Computed values

| Formula | System | Method | Remark | Change in mean BE(O 1s) − mean BE(In 3d) vs. crystalline In₂O₃ [eV] | Average O 1s − Ga 2p core-level binding energy difference minus that of crystalline β-Ga₂O₃ [eV] | Change in mean BE(O 1s) − mean BE(Zn 2p) vs. crystalline ZnO [eV] |
|---|---|---|---|---|---|---|
| a-In–Ga–Zn–O with cation ratio In:Ga:Zn = 1:1:2 | defect-free, quenched sample 7 | HSE06 ΔSCF on r²SCAN geometries | such values missed their lab check; a learned potential made the glass | 0.11 | -0.31 | -0.30 |
| a-In–Ga–Zn–O with cation ratio In:Ga:Zn = 5:1:6 | defect-free, quenched sample 5 | r²SCAN ΔSCF | such values missed their lab check; a learned potential made the glass | 0.00 | -0.54 | -0.60 |
| a-In–Ga–Zn–O with cation ratio In:Ga:Zn = 1:2:1 | defect-free, quenched sample 8 | LAK ΔSCF on r²SCAN geometries | such values missed their lab check; a learned potential made the glass | 0.24 | -0.25 | -0.26 |